First-principles data

DFT-r2SCAN gives La$_2$Rh$_3$AuGa$_4$ (space group P-4m2) a 5d orbital population per La atom (occupied states) of 2.0, a normalized first moment of the occupied La 5d projected density of states about E$_F$ of -2.68 eV, a 4f orbital population per La atom (occupied states) of 0.2, a normalized first moment of the occupied La 4f projected density of states about E$_F$ of -1.82 eV, a 4d orbital population per Rh atom (occupied states) of 8.4 and a normalized first moment of the occupied Rh 4d projected density of states about E$_F$ of -2.45 eV.
DFT-r2SCAN predicts that Mn$_3$Ga (space group Fm-3m) has a shortest Mn–Ga distance of 2.67 angstrom and a first-neighbor distance r(Mn–Mn) of 2.67 angstrom.
r²SCAN shifted to the HSE06 gap predicts that β-Na2ThF6 has a direct-transition absorption onset at α = 1 × 10⁴ cm⁻¹ of 9.23 eV, a computed blueshift of the absorption onset from the bandgap of 0.16 eV, a direct-transition absorption onset at α = 10 × 10⁴ cm⁻¹ of 9.28 eV, a direct-transition absorption coefficient α(589 nm) of 0.00 per μm and an ideal solar cell efficiency for a 0.5 μm thick absorber with direct absorption only of 0.0 %.
r²SCAN+rVV10 predicts that K6HBr5 (space group C2/m) has an energy above hull (E$_{hull}$) of 18 meV per atom, a cohesive energy (E$_{coh}$) of 2.96 eV atom⁻¹ and a ρ$_{calc}$ of 2.64 g/cc.
r²SCAN+rVV10 gives C$_{10}$H$_{14}$CdN$_4$O$_4$ (space group P-1) an effective electron mass at 4° to the a direction of 2.3 m_e, an electron effective mass m$_e$* (17° off the b-axis) of 5.7 m_e and a conduction-band effective mass at 7° from the normal to the (001) plane of 20 m_e.
DFT-r2SCAN gives Sr2ZnGe3 (space group Fmmm) a volume of 24.5 Å3/atom.
DFT-r2SCAN predicts that Nb$_3$V$_2$W$_4$ (space group P-3m1) has a C$_{abs}$/V of a small sphere in water (400–700 nm) of 11 μm²/μm³ and a C$_{abs}$/V of a small sphere in water (700–1350 nm) of 4.3 μm²/μm³.
DFT-r2SCAN predicts that Pd$_4$Pt$_5$Al$_4$ (space group I4/m) has a bulk resistivity times mean free path along the axis where the product is largest of 18.7 ×10⁻¹⁶ Ω m².